DFT results

crystal & symmetry & theory & remark & E$_f$ [eV/atom] \\
\hline
InAlSe$_3$ & Cm, no. 8 & r²SCAN+D4 & doubtful: it includes the strain energy of another functional's geometry & -0.77 \\
Hf$_2$CoNi$_3$Si$_4$ & C222, no. 21 & LAK & doubtful: it includes the strain energy of another functional's geometry & -0.64 \\
NaGaSSe & P3m1, no. 156 & PBE+D3(BJ) & - & -0.28 \\
NbSF$_2$ & P4/mmm, no. 123 & revPBE & - & -2.17 \\